First-principles data

rev-vdW-DF2 run on atomic C on Al(CH3)-precovered (6.6 nm⁻²) Al/Co-terminated CoAl(110), lateral cell area: 0.91 nm² finished: shortest C-Co distance (adsorbate C, surface Co) = 1.74 Å, shortest C-Al distance (adsorbate C, surface Al) = 2.06 Å